When Cs2F4Pd [I4/mmm, No. 139] is calculated with DFT (PBEsol), the cell volume per atom is 20 Å3/atom.